First-principles data

formula	symmetry	functional	enthalpy of formation [eV atom⁻¹]
Na2Ta2WS6	#36	r2SCAN	-1.28
ScRu2Si2	I4/mmm	r²SCAN+rVV10	-0.84
LaPr2AlN4	#46	r²SCAN+rVV10	-1.48
Ta16CuGe4C8Se8	#160	r2SCAN	-0.69
Mn3Co8Si5	Pm-3m	r2SCAN	-0.48
Na4BaSrO4	#164	r2SCAN	-1.95
Sc5In7Pb8	#87	r2SCAN	-0.23
Ca2C3	#12	r²SCAN+rVV10	-0.30
MgNiO3	#148	r²SCAN+rVV10	-1.81
Ag2AuTaTe4	P-42m	r²SCAN+rVV10	-0.21
NbSn3	#136	PBEsol	-0.10
Sc3SbO7	#20	r2SCAN	-3.10